{"compound": "CuBS2", "space_group": "I-42d", "system": "titanium at the copper position, dopant: Ti, 25%", "method": "DFT (PBEsol)", "remark": "doubtful: the moment doesn't fit the electron count, so bands are partly filled on this k-mesh", "total spin moment per cell [Bohr magnetons]": 2.629, "largest single-site spin moment (m_max) [Bohr magnetons]": 1.357}
{"compound": "Au6Zr2Sc", "space_group": "C2/m", "system": "(100) surface, 4.3 Å thick", "method": "DFT (PBEsol)", "average DOS within approximately ±0.2 eV of the Fermi level [states/eV per atom]": 0.789}
{"compound": "Y2SiSe", "space_group": "I41/amd", "system": "(001) surface, 8.6 Å film", "method": "HISS", "average DOS within approximately ±0.2 eV of the Fermi level [states/eV per atom]": 0.043}
{"compound": "LaY5Bi6", "space_group": "C2/m", "system": "(010) surface, 20.0 Å film", "method": "DFT (PBEsol)", "average DOS within approximately ±0.2 eV of the Fermi level [states/eV per atom]": 0.245}